r²SCAN+rVV10 gives SrLa2Te4 [#122] an electron effective mass m_n* (density of states) of 0.58 m₀, a N_c at 300 K of 1.1e+19 per cm³, a CB1–CB2 separation of 0.03 eV, a hole effective mass of 0.76 m₀, a DOS effective mass m*_DOS (holes) of 3.2 m₀ and an effective density of states at the valence band edge at 300 K of 1.4e+20 per cm³.
r²SCAN gives LiCd2(SeO3)2(OH) [P21/c] an electron effective mass m_n* (density of states) of 2.1 m₀, a N_c at 300 K of 7.8e+19 per cm³, a CB1–CB2 separation of 0.00 eV, a hole effective mass of 6.0 m₀, a DOS effective mass m*_DOS (holes) of 7.3 m₀ and an effective density of states at the valence band edge at 300 K of 5e+20 per cm³.
r²SCAN+U gives KMgVF6 [Imma] an electron effective mass m_n* (density of states) of 32 m₀, a N_c at 300 K of 4.6e+21 per cm³, a CB1–CB2 separation within the CBM spin channel of 1.24 eV, a DOS effective mass m*_DOS (holes) of 37 m₀, an effective density of states at the valence band edge at 300 K of 5.8e+21 per cm³ and a ΔE to next VB (same spin) of 0.06 eV.
r²SCAN+rVV10 gives KLaMgS3 [Pnma] an electron effective mass m_n* (density of states) of 4.4 m₀, a N_c at 300 K of 2.3e+20 per cm³, a CB1–CB2 separation of 0.00 eV, a hole effective mass of 1.2 m₀, a DOS effective mass m*_DOS (holes) of 1.6 m₀ and an effective density of states at the valence band edge at 300 K of 5.2e+19 per cm³.
r²SCAN+rVV10 gives Tl3Ca2PaSe6 [C2/m] an electron effective mass m_n* (density of states) of 18 m₀, a N_c at 300 K of 2e+21 per cm³, a CB1–CB2 separation of 0.05 eV, a hole effective mass of 0.61 m₀, a DOS effective mass m*_DOS (holes) of 0.68 m₀ and an effective density of states at the valence band edge at 300 K of 1.4e+19 per cm³.
r²SCAN+rVV10 predicts that C12H12N2O5 [#2] has an electron effective mass m_n* (density of states) of 5.7 m₀, a N_c at 300 K of 3.4e+20 per cm³, a CB1–CB2 separation of 0.04 eV, a hole effective mass of 11 m₀, a DOS effective mass m*_DOS (holes) of 9.3 m₀ and an effective density of states at the valence band edge at 300 K of 7.1e+20 per cm³.
r²SCAN+U+rVV10 gives Cs3Cr2I9 [#194] an electron effective mass m_n* (density of states) of 2.3 m₀, a N_c at 300 K of 8.7e+19 per cm³, a CB1–CB2 separation within the CBM spin channel of 0.00 eV, a hole effective mass of 1.8 m₀, a DOS effective mass m*_DOS (holes) of 1.6 m₀ and an effective density of states at the valence band edge at 300 K of 5.2e+19 per cm³.
r²SCAN predicts that Cs2PuB2O7 [#15] has an electron effective mass m_n* (density of states) of 9.7 m₀, a N_c at 300 K of 7.6e+20 per cm³, a CB1–CB2 separation within the CBM spin channel of 0.00 eV, an E_CBM(opposite spin) − E_CBM of 0.45 eV, a hole effective mass of 6.1 m₀ and a DOS effective mass m*_DOS (holes) of 5.2 m₀.
r²SCAN predicts that K3PO3Se [#11] has an electron effective mass m_n* (density of states) of 0.42 m₀, a N_c at 300 K of 6.9e+18 per cm³, a CB1–CB2 separation of 0.92 eV, a hole effective mass of 9.6 m₀, a DOS effective mass m*_DOS (holes) of 10 m₀ and an effective density of states at the valence band edge at 300 K of 8e+20 per cm³.
r²SCAN predicts that Np4PuS10 [#87] has an electron effective mass m_n* (density of states) of 6.2 m₀, a N_c at 300 K of 3.9e+20 per cm³, a CB1–CB2 separation within the CBM spin channel of 0.00 eV, an E_CBM(opposite spin) − E_CBM of 1.17 eV, a hole effective mass of 1.3 m₀ and a DOS effective mass m*_DOS (holes) of 0.78 m₀.
r²SCAN gives Pb(OH)Br [Pnma] an electron effective mass m_n* (density of states) of 1.6 m₀, a N_c at 300 K of 5.2e+19 per cm³, a CB1–CB2 separation of 0.03 eV, a hole effective mass of 1.5 m₀, a DOS effective mass m*_DOS (holes) of 3.1 m₀ and an effective density of states at the valence band edge at 300 K of 1.4e+20 per cm³.
r²SCAN predicts that Na2CaAsF [#123] has an electron effective mass m_n* (density of states) of 0.46 m₀, a N_c at 300 K of 7.9e+18 per cm³, a CB1–CB2 separation of 0.00 eV, a hole effective mass of 0.47 m₀, a DOS effective mass m*_DOS (holes) of 2.3 m₀ and an effective density of states at the valence band edge at 300 K of 8.7e+19 per cm³.
r²SCAN+U+rVV10 gives KCu2MoCl8 [P-1] an electron effective mass m_n* (density of states) of 4.3 m₀, a N_c at 300 K of 2.3e+20 per cm³, a CB1–CB2 separation within the CBM spin channel of 0.06 eV, an E_CBM(opposite spin) − E_CBM of 1.59 eV, a hole effective mass of 7.8 m₀ and a DOS effective mass m*_DOS (holes) of 5.3 m₀.
r²SCAN+U gives Mn2Fe5Si8O24 [#58] an electron effective mass m_n* (density of states) of 16 m₀, a N_c at 300 K of 1.6e+21 per cm³, a CB1–CB2 separation within the CBM spin channel of 0.00 eV, an E_CBM(opposite spin) − E_CBM of 1.94 eV, a DOS effective mass m*_DOS (holes) of 17 m₀ and an effective density of states at the valence band edge at 300 K of 1.8e+21 per cm³.
r²SCAN+U predicts that La5NiRe3O16 [P-1] has an electron effective mass m_n* (density of states) of 8.1 m₀, a N_c at 300 K of 5.7e+20 per cm³, a CB1–CB2 separation within the CBM spin channel of 0.01 eV, an E_CBM(opposite spin) − E_CBM of 0.06 eV, a hole effective mass of 6.3 m₀ and a DOS effective mass m*_DOS (holes) of 4.5 m₀.
r²SCAN+U+rVV10 gives CoC8O4F4·4H2O [P-1] an electron effective mass m_n* (density of states) of 7.8 m₀, a N_c at 300 K of 5.5e+20 per cm³, a CB1–CB2 separation within the CBM spin channel of 0.56 eV, an E_CBM(opposite spin) − E_CBM of 0.00 eV, a hole effective mass of 26 m₀ and a DOS effective mass m*_DOS (holes) of 11 m₀.
r²SCAN+U gives MgCr2Ge4O12 [#5] an electron effective mass m_n* (density of states) of 1.4 m₀, a N_c at 300 K of 4e+19 per cm³, a CB1–CB2 separation within the CBM spin channel of 0.18 eV, an E_CBM(opposite spin) − E_CBM of 0.42 eV, a hole effective mass of 9.2 m₀ and a DOS effective mass m*_DOS (holes) of 8.1 m₀.
r²SCAN+rVV10 predicts that CHCuN7 [#19] has an electron effective mass m_n* (density of states) of 13 m₀, a N_c at 300 K of 1.2e+21 per cm³, a CB1–CB2 separation within the CBM spin channel of 0.00 eV, a hole effective mass of 5.5 m₀, a DOS effective mass m*_DOS (holes) of 5.5 m₀ and an effective density of states at the valence band edge at 300 K of 3.3e+20 per cm³.
r²SCAN+rVV10 gives vacancy-ordered double perovskite cesium hafnium bromide an electron effective mass m_n* (density of states) of 6.8 m₀, a N_c at 300 K of 4.4e+20 per cm³, a CB1–CB2 separation of 0.00 eV, a hole effective mass of 1.7 m₀, a DOS effective mass m*_DOS (holes) of 6.3 m₀ and an effective density of states at the valence band edge at 300 K of 4e+20 per cm³.
r²SCAN+rVV10 gives K3Y3TiS8 [#166] an electron effective mass m_n* (density of states) of 2.0 m₀, a N_c at 300 K of 6.9e+19 per cm³, a CB1–CB2 separation of 0.05 eV, a hole effective mass of 0.85 m₀, a DOS effective mass m*_DOS (holes) of 2.0 m₀ and an effective density of states at the valence band edge at 300 K of 6.9e+19 per cm³.
r²SCAN+rVV10 gives Na2ZnPo2 [Ibam] an electron effective mass m_n* (density of states) of 0.13 m₀, a N_c at 300 K of 1.2e+18 per cm³, a CB1–CB2 separation of 0.88 eV, a hole effective mass of 0.85 m₀, a DOS effective mass m*_DOS (holes) of 1.7 m₀ and an effective density of states at the valence band edge at 300 K of 5.5e+19 per cm³.
r²SCAN gives Ba2Hf3O8 [#12] an electron effective mass m_n* (density of states) of 1.0 m₀, a N_c at 300 K of 2.6e+19 per cm³, a CB1–CB2 separation of 0.34 eV, a hole effective mass of 3.6 m₀, a DOS effective mass m*_DOS (holes) of 9.0 m₀ and an effective density of states at the valence band edge at 300 K of 6.8e+20 per cm³.
r²SCAN gives KLiPaS3 [#63] an electron effective mass m_n* (density of states) of 11 m₀, a N_c at 300 K of 8.7e+20 per cm³, a CB1–CB2 separation within the CBM spin channel of 0.00 eV, a DOS effective mass m*_DOS (holes) of 26 m₀, an effective density of states at the valence band edge at 300 K of 3.3e+21 per cm³ and a ΔE to next VB (same spin) of 0.00 eV.
r²SCAN gives Sr2InZrS5 [#36] an electron effective mass m_n* (density of states) of 0.55 m₀, a N_c at 300 K of 1e+19 per cm³, a CB1–CB2 separation within the CBM spin channel of 0.10 eV, a hole effective mass of 8.0 m₀, a DOS effective mass m*_DOS (holes) of 5.3 m₀ and an effective density of states at the valence band edge at 300 K of 3e+20 per cm³.
r²SCAN gives K6U5V2O23 [#14] an electron effective mass m_n* (density of states) of 27 m₀, a N_c at 300 K of 3.5e+21 per cm³, a CB1–CB2 separation of 0.00 eV, a hole effective mass of 5.4 m₀, a DOS effective mass m*_DOS (holes) of 5.0 m₀ and an effective density of states at the valence band edge at 300 K of 2.8e+20 per cm³.
r²SCAN+rVV10 gives C14H10BrMnN2O3S [#2] an electron effective mass m_n* (density of states) of 6.5 m₀, a N_c at 300 K of 4.2e+20 per cm³, a CB1–CB2 separation of 0.06 eV, a hole effective mass of 22 m₀, a DOS effective mass m*_DOS (holes) of 14 m₀ and an effective density of states at the valence band edge at 300 K of 1.3e+21 per cm³.
r²SCAN+rVV10 predicts that Sn3Se2I2 [#12] has an electron effective mass m_n* (density of states) of 0.53 m₀, a N_c at 300 K of 9.7e+18 per cm³, a CB1–CB2 separation of 0.52 eV, a hole effective mass of 0.27 m₀, a DOS effective mass m*_DOS (holes) of 0.47 m₀ and an effective density of states at the valence band edge at 300 K of 8.1e+18 per cm³.
r²SCAN+U gives TiMo(PO4)3 [#161] an electron effective mass m_n* (density of states) of 9.7 m₀, a N_c at 300 K of 7.6e+20 per cm³, a CB1–CB2 separation within the CBM spin channel of 0.00 eV, a DOS effective mass m*_DOS (holes) of 14 m₀, an effective density of states at the valence band edge at 300 K of 1.3e+21 per cm³ and a ΔE to next VB (same spin) of 0.94 eV.
r²SCAN+rVV10 predicts that KYGeS4 [P21] has an electron effective mass m_n* (density of states) of 2.9 m₀, a N_c at 300 K of 1.3e+20 per cm³, a CB1–CB2 separation of 0.29 eV, a hole effective mass of 0.92 m₀, a DOS effective mass m*_DOS (holes) of 2.0 m₀ and an effective density of states at the valence band edge at 300 K of 7.4e+19 per cm³.
r²SCAN+rVV10 gives BaSnP2Se8 [P-3] an electron effective mass m_n* (density of states) of 0.16 m₀, a N_c at 300 K of 1.6e+18 per cm³, a CB1–CB2 separation of 1.86 eV, a hole effective mass of 1.2 m₀, a DOS effective mass m*_DOS (holes) of 1.7 m₀ and an effective density of states at the valence band edge at 300 K of 5.7e+19 per cm³.
r²SCAN+rVV10 predicts that Al2SeSCl2 [#8] has an electron effective mass m_n* (density of states) of 2.0 m₀, a N_c at 300 K of 7.1e+19 per cm³, a CB1–CB2 separation of 0.64 eV, a hole effective mass of 1.5 m₀, a DOS effective mass m*_DOS (holes) of 2.7 m₀ and an effective density of states at the valence band edge at 300 K of 1.1e+20 per cm³.
r²SCAN+rVV10 gives C8H12N2O2 [P21/c] an electron effective mass m_n* (density of states) of 19 m₀, a N_c at 300 K of 2.1e+21 per cm³, a CB1–CB2 separation of 0.00 eV, a hole effective mass of 5.7 m₀, a DOS effective mass m*_DOS (holes) of 9.9 m₀ and an effective density of states at the valence band edge at 300 K of 7.9e+20 per cm³.